DFT results

(21-30) Ba3P surface (#193) | r2SCAN+rVV10 | work function 2.4 eV
ZrK2O3 (#62) | HSE06+D3 | formation energy -2.6 eV/atom
Sn4NiPr2 (#62) | r2SCAN, from the optical spectrum | plasma energy of the free electrons 2.94 eV
CdZn4O5 (I-4) | r2SCAN | bulk modulus 140 GPa
PrTbTe2 (R-3m) | r2SCAN+rVV10 | volume 31 Å³/atom
Au4HgMgO8 (#13) | r2SCAN | volume 13 Å³/atom
Sn3Au2PtLu3 (#44) | r2SCAN | phonon-limited resistivity at 300 K 22 μΩ cm
NF3 (R3m) | r2SCAN+rVV10 | density 2.07 g/cm³ | energy above competing phases 10 meV/atom | cohesive energy 2.39 eV/atom
LiSc2Au (F-43m) | r2SCAN | shear modulus 33 GPa | Young's modulus 86 GPa
Zn5MoHf6 (#65) | isotropic Eliashberg theory in r2SCAN | superconducting temperature by isotropic Eliashberg theory 0.0 K
Sn2BeZnCs4Te8 (#9) | r2SCAN+rVV10 | lattice thermal conductivity in its best direction at 300 K by the Boltzmann equation in r2SCAN 0.35 W/(m K)
Tl3GeTe3 (#148) | HSE06 | calculated band gap 1.3 eV
VNiO3 (#2) | r2SCANh | largest atomic moment 1.64 μB | magnetisation 0.00 T | lead of parallel spins over the best other order -38 meV per magnetic atom
BaLi4Se3 (#166), temperature: 300, bands: hse06, carriers: holes, doping: 19 | AMSET (r2SCAN's bands fitted to HSE06's, with spin-orbit coupling) | Seebeck coefficient with 10¹⁹ holes per cm³ at 300 K by AMSET 322 μV/K
Bi8Sn2AuCo9Zr6Hf4 (#81) | HSE06 | calculated band gap 1.2 eV
TlPF6 (R-3m) | r2SCAN+rVV10 | calculated band gap 6.2 eV